Calculations on a layer of atomic N on the Al/Sc-terminated Al3Sc(111) surface (4.6 N atoms/nm²) with rev-vdW-DF2 (remark: this method missed its lab check on pure metals) yield a mean adsorption energy per N atom (N taken from gaseous NH3 minus 3/2 H2, negative if exothermic) of -0.68 eV.

With r2SCAN+rVV10 on rescaled rev-vdW-DF2 geometries, we obtain for a layer of atomic N on the Mo(110) surface (N at a coverage of 10.7 × 10¹⁸ atoms m⁻²) (remark: the same calculation in rev-vdW-DF2 missed its lab check on pure metals) a mean adsorption energy per N atom (N taken from gaseous NH3 minus 3/2 H2, negative if exothermic) of -0.48 eV.

Calculations on a layer of atomic N on the Al-terminated θ-CuAl2(001) surface (N at a coverage of 5.5 × 10¹⁸ atoms m⁻²) with rev-vdW-DF2 (remark: this method missed its lab check on pure metals) yield a mean adsorption energy per N atom (N taken from gaseous NH3 minus 3/2 H2, negative if exothermic) of -0.74 eV.

Calculations on a layer of atomic N on the Rh(111) surface (N at a coverage of 5.3 × 10¹⁸ atoms m⁻²) with BEEF-vdW on rescaled rev-vdW-DF2 geometries (remark: the same calculation in rev-vdW-DF2 missed its lab check on pure metals) yield a mean adsorption energy per N atom (N taken from gaseous NH3 minus 3/2 H2, negative if exothermic) of 0.65 eV.

Calculations on a layer of atomic N on the Si-terminated C54-TiSi2(111) surface (axes a < b < c, 4.4 N atoms/nm²) with r2SCAN+rVV10 on rescaled rev-vdW-DF2 geometries (remark: the same calculation in rev-vdW-DF2 missed its lab check on pure metals; the clean surface is partly reconstructed) yield a mean adsorption energy per N atom (N taken from gaseous NH3 minus 3/2 H2, negative if exothermic) of -0.46 eV.